Computed values

Q: What does DFT (PBEsol) give for trigonal hafnium niobium carbide (Hf₃Nb₃C₄) (P3m1)?
A: The formation energy is -0.6 eV per atom.

Task: estimate the DFT (PBE) result for monoclinic GePb₄C (Cm) (remark: doubtful: it includes the strain energy of another functional's geometry).
Answer: formation energy 0.6 eV per atom

Q: What does r2SCAN meta-GGA give for tetragonal Cd₃SSe₂ (I4̄m2)?
A: The formation energy is -0.8 eV per atom.

Task: estimate the r2SCAN+SOC result for monoclinic tantalum iodide (Ta₂I) (C2/m) (remark: doubtful: it includes the strain energy of another functional's geometry).
Answer: formation energy 0.5 eV per atom